First-principles data

ordered Mg₀.₂₅Cd₀.₂₅Zn₀.₅O (I-42m) by DFT (r2SCAN) => highest lattice vibrational frequency 610 cm^-1, highest LO phonon frequency at Γ 610 cm^-1, average phonon frequency ⟨ω⟩ 323 cm^-1, first-moment Debye temperature 620 K, max. phononic bandgap width 65 cm^-1, ZPVE 60.1 meV/atom